Q: What does r2SCAN give for FeGe$_2$Mn$_3$ (Ibam, #72) (remark: metallic, and in good metals electrons carry most of the heat)?
A: The bulk modulus divided by modulus of rigidity is 3.13, the v$_l$ is 4.39 km/s, the transverse sound velocity is 2.08 km/s, the average elastic wave velocity v$_m$ is 2.34 km/s, the Debye characteristic temperature is 285 K and the glass limit of κ$_{lat}$ is 0.80 W/m·K.